Simulation summary

AgIn3As2Te2 (space group P-4m2) | the study of doping limits (r2SCAN, against HSE06's band edges) | n-type doping limit below the conduction-band bottom -0.42 eV
KGe3As3 (space group Pbam) | the study of doping limits (r2SCAN, against HSE06's band edges) | n-type doping limit below the conduction-band bottom 0.05 eV
trigonal KP3O8 (space group P-3) | the study of doping limits (r2SCAN, against HSE06's band edges) | n-type doping limit below the conduction-band bottom 2.83 eV | p-type doping limit above the valence-band top 0.85 eV
monoclinic Na2HfSe3 (space group C2/m) | the study of doping limits (r2SCAN+rVV10, against HSE06's band edges) | n-type doping limit below the conduction-band bottom -0.22 eV | p-type doping limit above the valence-band top -0.01 eV | higher doping limit -0.01 eV
chalcopyrite lithium indium telluride | the study of doping limits (r2SCAN+rVV10, against HSE06's band edges) | n-type doping limit below the conduction-band bottom 0.471 eV
monoclinic GaAl3N4 (space group Pm) | the study of doping limits (r2SCAN, against HSE06's band edges) | n-type doping limit below the conduction-band bottom -0.07 eV | p-type doping limit above the valence-band top 0.24 eV
monoclinic MgBe2Se3 (space group Cc) | the study of doping limits (r2SCAN+rVV10, against HSE06's band edges) | n-type doping limit below the conduction-band bottom 0.45 eV
triclinic erbium selenite (space group P-1) | the study of doping limits (r2SCAN, against HSE06's band edges) | n-type doping limit below the conduction-band bottom 1.49 eV
ScAlCO (space group P63mc) | the study of doping limits (r2SCAN+rVV10, against HSE06's band edges) | n-type doping limit below the conduction-band bottom -0.58 eV | p-type doping limit above the valence-band top 0.34 eV
Cd2Si2As3P (space group C2) | the study of doping limits (r2SCAN+rVV10, against HSE06's band edges) | n-type doping limit below the conduction-band bottom 0.18 eV | p-type doping limit above the valence-band top -0.26 eV | higher doping limit 0.18 eV
monoclinic Bi14O20(SO4) (space group Cm) | the study of doping limits (r2SCAN, against HSE06's band edges) | n-type doping limit below the conduction-band bottom 1.16 eV | p-type doping limit above the valence-band top 1.39 eV
MgCd2ZnTe4 (space group I-4) | the study of doping limits (r2SCAN, against HSE06's band edges) | n-type doping limit below the conduction-band bottom -0.05 eV | p-type doping limit above the valence-band top -0.07 eV
Ga6Se7 (space group P21/m) | the study of doping limits (r2SCAN+rVV10, against HSE06's band edges) | n-type doping limit below the conduction-band bottom 1.145 eV
orthorhombic Tb3GaO6 (space group Cmc2_1) | the study of doping limits (r2SCAN, against HSE06's band edges) | n-type doping limit below the conduction-band bottom 0.76 eV | p-type doping limit above the valence-band top 0.89 eV
tetragonal BiAl2Se4 (space group P4/nnc) | the study of doping limits (r2SCAN+rVV10, against HSE06's band edges) | n-type doping limit below the conduction-band bottom 0.48 eV
rhombohedral Sr14Sn3As12 (space group R3) | the study of doping limits (r2SCAN+rVV10, against HSE06's band edges) | n-type doping limit below the conduction-band bottom 0.51 eV | p-type doping limit above the valence-band top -0.40 eV | lower doping limit -0.40 eV
monoclinic LaCoN3 (space group C2/m) | the study of doping limits (r2SCAN, against HSE06's band edges) | n-type doping limit below the conduction-band bottom -0.098 eV | p-type doping limit above the valence-band top -0.33 eV
orthorhombic calcium hafnate | the study of doping limits (r2SCAN, against HSE06's band edges) | n-type doping limit below the conduction-band bottom 0.51 eV | p-type doping limit above the valence-band top 1.47 eV
cubic Tm3Cu3Bi4 (space group I-43d) | the study of doping limits (r2SCAN, against HSE06's band edges) | n-type doping limit below the conduction-band bottom 0.29 eV | p-type doping limit above the valence-band top -0.56 eV
ErSiO (space group R-3m) | the study of doping limits (r2SCAN, against HSE06's band edges) | n-type doping limit below the conduction-band bottom -0.22 eV | p-type doping limit above the valence-band top -0.49 eV
tetragonal Ga4GeSb2Se (space group I-42m) | the study of doping limits (r2SCAN+rVV10, against HSE06's band edges) | n-type doping limit below the conduction-band bottom 0.40 eV | p-type doping limit above the valence-band top 0.08 eV
Cu2MoO4 (space group P-1) | the study of doping limits (r2SCAN, against HSE06's band edges) | n-type doping limit below the conduction-band bottom 0.79 eV
orthorhombic Ba2YInTe5 (space group Cmc2_1) | the study of doping limits (r2SCAN+rVV10, against HSE06's band edges) | n-type doping limit below the conduction-band bottom -0.26 eV | p-type doping limit above the valence-band top -0.13 eV | lower doping limit -0.26 eV
trigonal MgBe2As2 (space group P-3m1) | the study of doping limits (r2SCAN, against HSE06's band edges) | n-type doping limit below the conduction-band bottom 0.30 eV | p-type doping limit above the valence-band top -0.75 eV